Calculations on a substrate-free layer, 1.12 nm thick, parallel to the (110) plane of W (space group Im-3m, No. 229) (5 atomic layers thick, top surface covered by an ordered chlorine overlayer at 7 atoms nm⁻², T = 300 K, current ∥ [001]) with PBEsol on rescaled r²SCAN geometries (remark: not checked against measurements; the adsorbed atoms are so close that they probably repel and overlap) yield a Sharvin conductance per unit width with EF shifted by -0.2 eV of 12.8 G₀/nm, a Sharvin conductance per unit width with EF shifted by -0.1 eV of 12.1 G₀/nm, a Sharvin conductance per unit width with EF shifted by +0.1 eV of 12.7 G₀/nm and a Sharvin conductance per unit width with EF shifted by +0.2 eV of 14.3 G₀/nm.
With PBEsol on rescaled r²SCAN geometries, we obtain for a substrate-free layer, 2.9 nm thick, parallel to the (0001) plane of Re (space group P6_3/mmc, No. 194) (at 300 K, for charge transport in the [1-100] direction in a slab of 13 atomic planes) (remark: not checked against measurements; a lower magnetic state may have been missed) a width-normalised Sharvin conductance GSh/W of 42.7 G₀/nm, a Sharvin conductance per unit area of 1.14 ×10¹⁵ S/m², a ballistic conductance per area normalized to the bulk value of 0.990 and a (σ/τ)/(σ/τ)_bulk at equal constant τ of 0.959.
Calculations on a free-standing 2.2 nm thick (0001) film of NbSi2 (space group P6222) (10 atomic layers, 300 K, current along [11-20]) with RPBE on rescaled r²SCAN geometries (remark: not checked against measurements) yield a Sharvin conductance per unit width with EF shifted by -0.2 eV of 10.3 G₀/nm, a Sharvin conductance per unit width with EF shifted by -0.1 eV of 11.0 G₀/nm, a Sharvin conductance per unit width with EF shifted by +0.1 eV of 10.8 G₀/nm and a Sharvin conductance per unit width with EF shifted by +0.2 eV of 9.79 G₀/nm.
With r2SCAN, we obtain for a free-standing 1.1 nm thick (100) film of CuAl2 (space group I4/mcm) (11 atomic layers, both faces Al-terminated and cut 1.09 Å above the next Al layer, with 3.5 O atoms/nm² adsorbed in an ordered layer on the top face, 300 K, current along [001]) (remark: not checked against measurements; partly reconstructed from the ideal cut) a Sharvin conductance per unit width with EF shifted by -0.2 eV of 7.07 G₀/nm, a Sharvin conductance per unit width with EF shifted by -0.1 eV of 7.05 G₀/nm, a Sharvin conductance per unit width with EF shifted by +0.1 eV of 6.81 G₀/nm and a Sharvin conductance per unit width with EF shifted by +0.2 eV of 7.06 G₀/nm.
Calculations on a free-standing 2 nm thick (101) film of Al3Zr (space group I4/mmm) (D023 structure, 41 atomic layers, both faces Al-terminated and cut 0.49 Å above the next Al layer, 300 K, current along [010]) with PBEsol on rescaled r²SCAN geometries (remark: not checked against measurements) yield a Sharvin conductance per unit width with EF shifted by -0.2 eV of 9.15 G₀/nm, a Sharvin conductance per unit width with EF shifted by -0.1 eV of 10.1 G₀/nm, a Sharvin conductance per unit width with EF shifted by +0.1 eV of 8.75 G₀/nm and a Sharvin conductance per unit width with EF shifted by +0.2 eV of 8.17 G₀/nm.
With PBEsol on rescaled r²SCAN geometries, we obtain for a substrate-free layer, 1.24 nm thick, parallel to the (111) plane of Cu (space group Fm-3m, No. 225) (6 atomic layers thick, top surface covered by an ordered chlorine overlayer at 9 atoms nm⁻², T = 300 K, current ∥ [1-21]) (remark: not checked against measurements; the adsorbed atoms are so close that they probably repel and overlap) a width-normalised Sharvin conductance GSh/W of 17.6 G₀/nm, a Sharvin conductance per unit area of 1.11 ×10¹⁵ S/m², a ballistic conductance per area normalized to the bulk value of 0.972, a (σ/τ)/(σ/τ)_bulk at equal constant τ of 0.837 and a ballistic conductance relative to the clean film along the same crystal direction of 0.972.
With RPBE on rescaled r²SCAN geometries, we obtain for a substrate-free layer, 0.68 nm thick, parallel to the (11-20) plane of Ru (space group P6_3/mmc, No. 194) (5 atomic layers thick, top surface covered by an ordered oxygen overlayer at 5 atoms nm⁻², T = 300 K, current ∥ [0001]) (remark: not checked against measurements; functionals differ widely on its moments) a width-normalised Sharvin conductance GSh/W of 7.66 G₀/nm, a Sharvin conductance per unit area of 0.868 ×10¹⁵ S/m², a ballistic conductance per area normalized to the bulk value of 0.526, a (σ/τ)/(σ/τ)_bulk at equal constant τ of 0.191, a percentage of ballistic conductance carried by majority-spin electrons of 51 % and a ballistic conductance relative to the clean film along the same crystal direction of 0.645.
With PBEsol + non-self-consistent spin-orbit coupling on rescaled r²SCAN geometries, we obtain for a substrate-free layer, 2.23 nm thick, parallel to the (100) plane of TaC (space group Fm-3m, No. 225) (at 300 K, for charge transport in the [011] direction in a slab of 10 atomic planes) (remark: not checked against measurements) a width-normalised Sharvin conductance GSh/W of 28.4 G₀/nm, a Sharvin conductance per unit area of 0.990 ×10¹⁵ S/m², a ballistic conductance per area normalized to the bulk value of 0.916 and a (σ/τ)/(σ/τ)_bulk at equal constant τ of 0.820.
With PBEsol + non-self-consistent spin-orbit coupling on rescaled r²SCAN geometries, we obtain for a substrate-free layer, 1.82 nm thick, parallel to the (001) plane of HfSi2 (space group Cmcm, No. 63) (at 300 K, for charge transport in the [1-10] direction in a slab of 10 atomic planes) (remark: not checked against measurements) a width-normalised Sharvin conductance GSh/W of 4.11 G₀/nm, a Sharvin conductance per unit area of 0.176 ×10¹⁵ S/m², a ballistic conductance per area normalized to the bulk value of 0.695 and a (σ/τ)/(σ/τ)_bulk at equal constant τ of 0.467.
Calculations on a substrate-free layer, 1.19 nm thick, parallel to the (101) plane of MoSi2 (space group I4/mmm, No. 139) (12 atomic layers thick, terminated on each side by Si 0.99 Å above the next Mo plane before relaxation, ordered top-side O adsorption at 7.4×10¹⁴ atoms/cm², [010] transport at 300 K) with RPBE on rescaled r²SCAN geometries (remark: not checked against measurements) yield a Sharvin conductance per unit width with EF shifted by -0.2 eV of 8.03 G₀/nm, a Sharvin conductance per unit width with EF shifted by -0.1 eV of 8.34 G₀/nm, a Sharvin conductance per unit width with EF shifted by +0.1 eV of 5.63 G₀/nm and a Sharvin conductance per unit width with EF shifted by +0.2 eV of 5.38 G₀/nm.
Calculations on a substrate-free layer, 2.48 nm thick, parallel to the (010) plane of ZrSi2 (space group Cmcm, No. 63) (16-atomic-layer slab, both surfaces Si-terminated, unrelaxed spacing of 2.14 Å to the subsurface Zr layer, T = 300 K, transport along [100]) with RPBE on rescaled r²SCAN geometries (remark: not checked against measurements) yield a Sharvin conductance per unit width with EF shifted by -0.2 eV of 14.4 G₀/nm, a Sharvin conductance per unit width with EF shifted by -0.1 eV of 13.6 G₀/nm, a Sharvin conductance per unit width with EF shifted by +0.1 eV of 12.7 G₀/nm and a Sharvin conductance per unit width with EF shifted by +0.2 eV of 13.5 G₀/nm.
Calculations on a substrate-free layer, 3.11 nm thick, parallel to the (111) plane of Ir (space group Fm-3m, No. 225) (14 atomic layers thick, top surface covered by an ordered nitrogen overlayer at 7.8 atoms nm⁻², T = 300 K, current ∥ [1-21]) with RPBE on rescaled r²SCAN geometries (remark: not checked against measurements) yield a Sharvin conductance per unit width with EF shifted by -0.2 eV of 59.4 G₀/nm, a Sharvin conductance per unit width with EF shifted by -0.1 eV of 60.9 G₀/nm, a Sharvin conductance per unit width with EF shifted by +0.1 eV of 58.8 G₀/nm and a Sharvin conductance per unit width with EF shifted by +0.2 eV of 58.5 G₀/nm.